At the PBE-D3(BJ) level, AlPO4 (framework type CAN) at T = 360 K and p = 3.7 bar shows an energy above the quartz form of 10.4 kJ/mol per T.